ωB97M-V/SMD//B3LYP-D4 run on B–O scission by aqueous F⁻ in borosilicate glass modeled as the BF2–OSi(OH)3 cluster, 3 additional explicit water molecules, 1 M etchant, associative mechanism (remark: this method missed its lab check) finished: Gibbs energy of the intermediate relative to the separated reactants (adduct, 25 °C) = -48.5 kJ/mol
PBE0-D3(BJ)/SMD//B3LYP-D4 run on Si-Si scission by F⁻(aq) (Si model cluster: SiH2(SiH3)-SiH3), no further explicit waters, etchant at 1 mol/L, associative path (remark: this method missed its lab check; with so few waters the separated reactants lie too high, so the etchant seems too reactive) finished: Gibbs energy of the intermediate relative to the separated reactants (adduct, 25 °C) = -24.7 kJ/mol, Gibbs energy of the product complex relative to the separated reactants (25 °C) = 24.7 kJ/mol